Calculated properties

CaLaY4 (space group C2/m) was studied in r2SCAN, where its electronic density of states at the Fermi level N(EF) equals 0.94 per eV per atom.